Formula  System  Method  Remark  Result
C2H6 on the (110) surface of tungsten  -  optB88-vdW//rev-vdW-DF2  the same calculation in rev-vdW-DF2 missed its lab check  ΔE_ads (negative for stable adsorption) -0.29 eV; ΔE_f [CH4(g)/H2(g) reference] 0.42 eV
RP-phase Ba3Zr2O7  (001)-oriented single-domain I4/mmm film, misfit strain u_m = 0%, parent RP axes ordered a ≤ b, 0 K, fixed-strain boundary conditions  r²SCAN+rVV10 with PBEsol's Born charges and ε∞  not checked against measurements; functionals give different space groups  mean zero-frequency dielectric permittivity ε(0) 36.2; static dielectric constant perpendicular to the film 23.8; static κ along the a axis 42.4; static relative permittivity along the b axis 42.4; c-axis static dielectric constant 23.8
OH-terminated amorphous Al2O3 (7.2 OH nm⁻²)  reaction O-H* + HfCp2Me2 → O-Hf(C5H5)Me2* + CpH (HfCp2Me2 = bis(cyclopentadienyl)dimethylhafnium), 1.11 nm² slab cell, gas phase at 10 Pa  transition-state theory on HSE06-D3(BJ)//r²SCAN+rVV10  r2SCAN+rVV10 missed its lab check on sticking probabilities; a lower path may exist; includes a surface proton's move; one patch of a glass that a learned potential made; the slab has a lower form; with estimated vibrations  log10 of the site-normalized net reaction rate in s⁻¹ at 150 °C, with competing channels neglected 0.1; log10 of the site-normalized net reaction rate in s⁻¹ at 250 °C, with competing channels neglected -0.4; log10 of the site-normalized net reaction rate in s⁻¹ at 350 °C, with competing channels neglected -0.8; log10 of the site-normalized net reaction rate in s⁻¹ at 450 °C, with competing channels neglected -1.1
the gas-phase reaction B(nPr)Cl2 → BCl2 + nPr  -  a collision-limit estimate on r²SCAN-D4//PBE0-D3(BJ)  not checked against measurements  log10 k_∞ (s⁻¹), upper bound, 200 °C -23.7; log10 k_∞ (s⁻¹), upper bound, 300 °C -16.1; log10 k_∞ (s⁻¹), upper bound, 400 °C -10.7
(110) surface of molybdenum with a 2×1 superstructure of oxygen in threefold hollows at half-monolayer coverage  surface Mo atom (bonded to O and 10 Mo, and to O of the adsorbate; 1.1 Å below the adsorbate-free surface's top heavy atom; one of 2 alike) beside intact adsorbed hexafluoroacetylacetone (enol), coverage = 0.89/nm2  r²SCAN+rVV10  at best metastable, as a reacted form is lower  molybdenum–oxygen bond length 2.05 Å; smallest bond length d(Mo–Mo) 2.60 Å; maximum bond distance r_max(Mo–Mo) 3.21 Å; Mo–O(ads) bond length 2.34 Å
(110)-oriented silicon with hydrogen surface termination outside the reaction site  band of the bend of SiH bonded to two Cl and Si (the lower in wavenumber of 2 such; one mode per cell) at the reacting site after the step SiH2Cl2(g) → SiHCl2* + H* (at two bonded surface atoms (bare Si and bare Si)), cell area 1.3 nm²  PBEsol  not checked against measurements; the product may have lower forms; rough, from few k-points  I_IR per cell (in-plane, x + y) 92 km/mol
gaseous MnBr(CO)2  name: bromodicarbonylmanganese  ωB97M-V//ωB97X-D3(BJ)  a ground state's spin is unsure; spin-contaminated  weight of C-centered 2p orbitals in the relaxed anion's excess-electron orbital 41 %; weight of Mn-centered 3d orbitals in the relaxed anion's excess-electron orbital 29 %; weight of O-centered 2p orbitals in the relaxed anion's excess-electron orbital 24 %; proportion of the additional electron's orbital in the relaxed negative ion not described by the free atoms' occupied shells 6 %; root-mean-square radius of the excess electron's orbital at the optimized anion geometry 1.8 Å
bare Ru(0001) surface  dicarbonyl(cyclopentadienyl)(ethyl)ruthenium adsorbed on a full inhibitor layer of aniline (bound by aniline → C6H6N* + ½ H2; 1.9 per nm²), 1.57 nm² supercell  r²SCAN+rVV10  -  shortest adsorbate–surface O–Ru distance (O of the adsorbate, Ru of the surface) 2.24 Å; shortest adsorbate–surface C–Ru distance (C of the adsorbate, Ru of the surface) 1.91 Å; height of the precursor Ru atom above the topmost heavy atom of the undisturbed layer 0.6 Å; net Bader charge of the adsorbed molecule -0.98 e